1. fcc Cu Σ5(210)[001] symmetric tilt grain boundary with substitutional Zn, Zn at one atom per 0.14 nm² of GB, loading along the GB normal at 0 K, no Poisson relaxation, 30-site bicrystal cell, narrowest dimension 3.6 Å, GB separation 12 Å, strain from clean bicrystal length L0, σ > 0 in tension: RPBE tensile stress at 0% strain -1.7 GPa, tensile stress at 3% strain 2.3 GPa, tensile stress at 6% strain 5.7 GPa, tensile stress at 9% strain 8.6 GPa, tensile stress at 12% strain 11.0 GPa, tensile stress at 15% strain 12.6 GPa